Computed values

Q: What does r²SCAN+rVV10 give for MoO2Cl2 adsorbed on bare Cu(110) slab (lateral cell area: 1.08 nm²) (remark: a structure isn't fully relaxed)?
A: The d(Cl_ads–Cu_surf), shortest is 2.25 angstrom, the d(Mo_ads–Cu_surf), shortest is 2.68 angstrom, the d(O_ads–Cu_surf), shortest is 1.94 angstrom, the percentage elongation of the most stretched Mo-Cl bond of the adsorbate is 19 % and the net molecular charge in the adsorbed state (Bader partitioning) is -1.21 e.